Calculated properties

Rb2CdGeSe4 (space group No. 121) | r2SCAN+D3(BJ) | directionally averaged hole effective mass (harmonic mean): 0.691 m₀